Simulation summary

| compound | system | theory | remark | E_B(Al 2p3/2) − E_B(substrate Al 2p3/2) [eV] | Al 2p3/2 CLS in the initial-state approximation, relative to the substrate peak [eV] | final-state (screening) contribution to the Al 2p3/2 binding energy shift from the substrate line [eV] |
|---|---|---|---|---|---|---|
| OH-terminated amorphous Al2O3 (7.2 OH nm⁻²) | surface Al atom (bonded to 4 O, and to N of the adsorbate; 1.7 Å below the adsorbate-free surface's top heavy atom) beside intact adsorbed ZrCp(NMe2)3, coverage = 0.45/nm2 | r2SCAN ΔSCF on r2SCAN+rVV10 geometries | its lab check passed, but had no case like this; one small patch, and a learned potential made the glass; the surface is metastable, as it has a lower form; at best metastable, as a reacted form is lower; a bond of the surface opens | 0.30 | 0.37 | -0.07 |